Computed values

PbCd3S3Se (R3m) by DFT (r2SCAN) → hole effective mass (harmonic mean over directions) 0.458 m_e
MgO8P2Sn (C2/m, monoclinic), biaxial ε∥ = -1%, (010) plane by DFT (r2SCAN) (remark: doubtful) → hole effective mass (harmonic mean over directions) 2.008 m_e
O3RbSn2Tl (R-3m, rhombohedral) by BEEF-vdW → hole effective mass (harmonic mean over directions) 0.333 m_e, median optical transition energy 3.989 eV
Al8As5PSb2 (R3m, rhombohedral), biaxial ε∥ = +0.5%, (11-20) plane by DFT (r2SCAN) → hole effective mass (harmonic mean over directions) 0.293 m_e, E_strain 0.566 meV per atom, ⟨σ∥⟩ (tension positive) 0.755 GPa
CdSiP2 (I-42d) by TASK → hole effective mass (harmonic mean over directions) 0.323 m_e [experiment: hole mass 0.7 m_e (chalcopyrite)]
AlMg2N4Sb (Pmn21, orthorhombic), -0.75% [001] uniaxial strain by DFT (PBEsol) → hole effective mass (harmonic mean over directions) 1.411 m_e, E_strain 0.453 meV per atom, uniaxial normal stress (compression negative) -1.438 GPa
Ag4Cd2GeS8Sn (Pm, monoclinic), at a pressure of 4.5 GPa by DFT (r2SCAN) → hole effective mass (harmonic mean over directions) 0.485 m_e
CS2 (Cmce) by mTASK (remark: doubtful) → hole effective mass (harmonic mean over directions) 2.284 m_e
Pb4SSe3 (Cmmm) by hybrid DFT (HSE06) (remark: doubtful) → hole effective mass (harmonic mean over directions) 0.131 m_e
CdBH5 (C2/c) by DFT (r2SCAN) → hole effective mass (harmonic mean over directions) 0.938 m_e
AgAlSiTe4 (I-4, tetragonal), +1.6% [001] uniaxial strain by DFT-LDA → hole effective mass (harmonic mean over directions) 0.285 m_e
Ga4AlAs5 (I-4), +1.5% biaxial strain in the (001) plane, other dimensions held by DFT (PBEsol) → hole effective mass (harmonic mean over directions) 0.074 m_e, E_strain 4.915 meV per atom, ⟨σ∥⟩ (tension positive) 2.256 GPa
IrRbS2 (P63/mmc, hexagonal) by DFT (r2SCAN) → hole effective mass (harmonic mean over directions) 0.915 m_e, arithmetic mean of the Voigt and Reuss shear moduli 42.94 GPa, polycrystalline Young's modulus (Hill) 108.6 GPa, C11 167.1 GPa, C12 61.30 GPa
C2H6S2 (P212121) by rVV10 → hole effective mass (harmonic mean over directions) 4.072 m_e
HgS3Se2Zn4 (Imm2, orthorhombic) by DFT (PBEsol) → hole effective mass (harmonic mean over directions) 0.245 m_e, arithmetic mean of the Voigt and Reuss shear moduli 27.03 GPa, polycrystalline Young's modulus (Hill) 71.76 GPa, Poisson's ratio (Hill) 0.327, speed of sound (longitudinal, polycrystalline) 4.376 km s⁻¹
CsMnBr3 (P63/mmc), +1% biaxial strain in the (0001) plane by hybrid DFT (HSE06) (remark: not the ground state; doubtful) → hole effective mass (harmonic mean over directions) 1.024 m_e
YTeF (P63/mmc) by TASK → hole effective mass (harmonic mean over directions) 0.358 m_e
Al2LuO6Y (P-3m1, trigonal) by revTPSS → hole effective mass (harmonic mean over directions) 1.187 m_e
C14H18Br2N2Pd (P-1), at 6 GPa by optB88-vdW (remark: doubtful) → hole effective mass (harmonic mean over directions) 3.777 m_e
CuK4RbSb2 (R-3m, rhombohedral) by AK13 (remark: doubtful) → hole effective mass (harmonic mean over directions) 2.034 m_e
CdTe2Zn (P-4m2, tetragonal), +3% [110] uniaxial strain by GLLB-SC → hole effective mass (harmonic mean over directions) 0.203 m_e
Cs3NbO4 (Imm2, orthorhombic), biaxial ε∥ = +0.75%, (001) plane by vdW-DF (remark: doubtful) → hole effective mass (harmonic mean over directions) 6.668 m_e
Ca2Nb2O7 (C2/m, monoclinic), biaxial ε∥ = +1%, (001) plane by DFT (PBEsol) (remark: doubtful) → hole effective mass (harmonic mean over directions) 1.798 m_e
La3LuO9Y2 (P3m1, trigonal) by SG4 (remark: doubtful) → hole effective mass (harmonic mean over directions) 4.520 m_e
Mg6SSeTe4 (P3m1), +3.38% shear strain between [0001] and [11-20] by mBEEF → hole effective mass (harmonic mean over directions) 0.659 m_e
H2IRb (Pmmn, orthorhombic) by rev-vdW-DF2 (remark: doubtful) → hole effective mass (harmonic mean over directions) 1.611 m_e
NiO6SeSr (P312, trigonal) by MS1 → hole effective mass (harmonic mean over directions) 3.237 m_e
Pb6Se5Te (P-3m1, trigonal) by rMS-RPBEl (remark: doubtful) → hole effective mass (harmonic mean over directions) 0.127 m_e
Li3NbO4 (P2/c, monoclinic) by DFT (r2SCAN) (remark: doubtful) → hole effective mass (harmonic mean over directions) 1.875 m_e
BaCa5O8Zr (Immm, orthorhombic) by DFT (r2SCAN) (remark: doubtful) → hole effective mass (harmonic mean over directions) 1.028 m_e
K3BSb2 (C2/c), on the lattice of K3BAs2 by rSCAN → hole effective mass (harmonic mean over directions) 0.618 m_e
O12Sb6Te (R-3, rhombohedral) by DFT (r2SCAN) (remark: doubtful) → hole effective mass (harmonic mean over directions) 2.077 m_e